First-principles data

r2SCAN+rVV10 predicts that the reaction SiHCl3(g) → SiHCl2* + Cl* (dissociative adsorption) at two bonded surface atoms (bare Si and bare Si) on H/Si(110) surface, H-covered everywhere but the reaction site (slab model with a 1.25 nm² lateral cell) has a ΔZPE‡ (transition state minus adsorbed state) of 0.00 eV, a ZPE correction to the apparent activation barrier, measured from the separated reactants of 0.01 eV, a ZPE correction to the adsorption energy of the unreacted adsorbed state of 0.01 eV and a ZPE(product) − ZPE(separated reactants) of 0.04 eV.